DFT results

optB86b-vdW run on HfZr3O8 in Pmmm, at 3 GPa (remark: doubtful) finished: hole mass (harmonic mean over directions) = 0.716 m_e
GLLB-SC run on orthorhombic perovskite BaO3Ti, (010) plane strained biaxially by +0.75% (remark: doubtful) finished: hole mass (harmonic mean over directions) = 1.389 m_e
PBE run on Ge2O6SnTi in R3m finished: hole mass (harmonic mean over directions) = 2.222 m_e
PBEsol run on LaLiO6Ti2 in I-42m, pressure: 3 GPa (remark: doubtful) finished: hole mass (harmonic mean over directions) = 2.441 m_e